Computed values

We ran r²SCAN on an ordered alloy with Zr on 1 of 8 Ti sites in TiN (Fm-3m) (neutral Ti7ZrN8 cell of symmetry Fm-3m, in tension along [100], other stresses relaxed) and found that its distance between the Ti-N neighbours that the load stretches most (at 12.5% tensile strain) is 2.401 Å, its distance between the Ti-N neighbours that the load stretches most (at 15% tensile strain) is 2.469 Å, its distance between the Ti-N neighbours that the load stretches most (at 17.5% tensile strain) is 2.536 Å and its distance between the Ti-N neighbours that the load stretches most (at 20% tensile strain) is 2.607 Å.